amorphous In-Zn oxide (In:Zn = 1:2), O atom (bonded to 4 Zn; 2.94 Å from the defect) at an O vacancy (charge 0; the missing O was bonded to 2 In and 2 Zn; nearest metals In at 1.7 Å, Zn at 2.1 Å, Zn at 2.4 Å, In at 2.6 Å and Zn at 3.2 Å) by LAK on r2SCAN geometries (remark: such values missed their lab check; a learned potential made the glass; it may ionize in a larger cell) => ¹⁷O QCC (C_Q) 2.15 MHz